Computed values

DFT (r2SCAN) gives hexagonal LaCmCl₆ (P6̄, no. 174) a maximum local spin moment of 6.525 Bohr magnetons. SevenNet-0 (machine-learned potential) predicts that orthorhombic ordered Ba₀.₅Ca₀.₅Ag₂ (Pmmm, no. 47) (superlattice with a 1 + 1 repeat) has a G_VRH of 13.18 GPa, a VRH Young's modulus of 35.63 GPa, a Poisson's ratio νH in the Hill approximation of 0.351, a longitudinal acoustic velocity (polycrystalline average) of 3.054 km/s, an aggregate shear-wave velocity VS of 1.462 km/s and a ΘD (elastic) of 162.5 K. DFT-PBEsol predicts that hexagonal Ti₁₀VCr (P6̄2m, no. 189) (superlattice with a 1 + 1 repeat) has a net magnetic moment μ of 0.2 μB per atom. CAM-B3LYP gives rhombohedral Zn₂Cd₂SeTe₃ (R3m, no. 160) (superlattice with a 2 + 2 repeat) (remark: doubtful: differences from other cells or methods may come from unequal k-meshes, smearings or other settings) a computed energy band gap of 4.3 eV.